Simulation summary

When SnPb3S4 (Cmmm, no. 65) is calculated with r2SCAN, the mean atomic volume is 25.9 Å^3/atom.
When InBPAs (Pm, no. 6) is calculated with PBEsol, the calculated bandgap energy is 0.00 eV.
When CaF2-type NiSi2 ((110) biaxial strain, ε = -0.8%) is calculated with PBEsol, the electronic density of states near the Fermi level (within about 0.2 eV) is 0.293 states/eV per atom, the Fermi-surface average of vF is 6.551 10⁵ m/s, the E_strain is 1.260 meV per atom and the mean in-plane stress σ∥ (positive = tensile) is -2.068 GPa.
When ordered HfS1.5Se0.5 (P3m1, no. 156) ((0001) biaxial strain, ε = +3%) is calculated with rev-vdW-DF2, the calculated bandgap energy is 0.82 eV.
When WMo2 (P-3m1, no. 164) is calculated with MACE-MPA-0 (machine-learned potential), the mean atomic volume is 15.8 Å^3/atom.
We ran PBEsol on Cd3ZnSSe3 (Cm) (+3% biaxial strain in the (001) plane, other dimensions held) and found that its calculated smallest valence-to-conduction band gap at the same k-point is 0.470 eV.
We ran WC on LaTiY2O6 (P3m1, no. 156) (remark: doubtful: it includes the strain energy of another functional's geometry) and found that its ΔEf is -3.25 eV atom⁻¹.
We ran revPBE on AuScZn2 (Fm-3m) and found that its ΔEf is -0.44 eV atom⁻¹.
We ran PBEsol on ordered Zr0.5Hf0.5N (P4/mmm, no. 123) (at the lattice parameters of ZrTiN2) and found that its bulk elastic modulus is 386 GPa.
We ran r2SCAN+rVV10 on HfPdSe4 (P2/m, no. 10) and found that its avg. NN distance at the Se site (3 neighbors) is 2.606 angstrom.
We ran PBEsol on ordered AlP0.5As0.5 (R3m, no. 160) ((0001) biaxial strain, ε = +1%) and found that its length of lattice vector a is 3.983 angstrom, its c-axis length is 19.21 angstrom, its ρ is 3.019 g/cm3, its average nearest-neighbor distance is 2.401 angstrom, its shortest bond length from Al to its first coordination sphere is 2.372 angstrom and its longest Al bond length in the first coordination shell is 2.458 angstrom.
We ran PBE on RuCoSnAl (P4mm, no. 99) and found that its net spin moment is 0.10 Bohr magnetons per atom.